Simulation summary

DD-PBE0 on HSE06 geometries run on wurtzite AlN (P63mc), Ca on Al's site next to Mg on Al's site, charge +1, spin 3/2, about Cs symmetry, nucleus: Al with 4 N at 1.86 to 1.91 Å, 3.91 Å from the atom with the most spin, mean of 2 alike (remark: a state with opposed spins is lower; the ground state is unsure; the isotropic part lacks core polarization) finished: isotropic ²⁷Al HFCC = -9.25 MHz, ²⁷Al anisotropic hyperfine constant b (A∥ = a + 2b) = 0.32 MHz
HSE06 hybrid DFT run on α-Al2O3 (R-3c), Li on Al's site, charge -1, spin 1/2, about C1 symmetry, nucleus: Al with 6 O at 1.86 to 1.95 Å, 1.92 Å from the atom with the most spin (remark: the isotropic part lacks core polarization) finished: isotropic ²⁷Al HFCC = -17.0 MHz, ²⁷Al anisotropic hyperfine constant b (A∥ = a + 2b) = 1.04 MHz